DFT results

r2SCAN meta-GGA gives monoclinic RuPd₃Ge₄ (Pm) a shortest distance from Ru to its first shell of neighbours of 2.439 Å and a longest distance from Ru to its first shell of neighbours of 2.600 Å. r2SCAN meta-GGA gives monoclinic Mo₂WRu₄Co (C2/m) a shortest distance from Ru to its first shell of neighbours of 2.687 Å and a longest distance from Ru to its first shell of neighbours of 2.720 Å.